DFT results

When O substituting for N (next to 1 Li, 1 Nb and 4 Sc) in LiSc2NbN4 (Fmm2) (1 in 16) is calculated with r2SCAN, the computed widest gap near the Fermi level is 0.900 eV and the computed gap between filled and empty levels is 0.000 eV.